DFT results

Crystal  Symmetry  Functional  Magnetic moment per atom [Bohr magnetons per atom]
CeNi2F8  C2/m  r2SCAN+U  0.00
LiYbSe<sub>2</sub>  P6<sub>3</sub>/mmc, #194  DFT-r2SCAN  0.00
Mn<sub>6</sub>AlGe  Pm-3, #200  DFT-r2SCAN  0.00
TlNb<sub>3</sub>VCl<sub>11</sub>  Pnma, #62  r2SCAN+U  0.00
CsNiScBr<sub>6</sub>  P312, #149  r2SCAN+U+rVV10  0.22
Am<sub>2</sub>Pd<sub>3</sub>AuSi<sub>4</sub>  P-4m2, #115  DFT-r2SCAN  0.00
RbGdHgSe<sub>3</sub>  Cmcm, #63  r2SCAN+rVV10  0.00
La<sub>6</sub>FeSn<sub>2</sub>S<sub>14</sub>  P3, #143  DFT-r2SCAN  0.17
C8H10CoN4O6S2  P-1  r2SCAN+rVV10  0.10
MgMnF<sub>6</sub>  R-3, #148  r2SCAN+U  0.38
Cs<sub>4</sub>IrO<sub>4</sub>  I4/m, #87  r2SCAN+rVV10  0.00
C14 NbCo2  P63/mmc  DFT-r2SCAN  1.27
Pb<sub>3</sub>Gd<sub>8</sub>O<sub>8</sub>  C2/m, #12  DFT-r2SCAN  0.00
KCe(SO<sub>4</sub>)<sub>2</sub>  P-1, #2  r2SCAN+U  0.08
MgTiCo2  P4/mmm  DFT-r2SCAN  0.00
Cs<sub>2</sub>Cu<sub>3</sub>VF<sub>12</sub>  Cm, #8  r2SCAN+U  0.00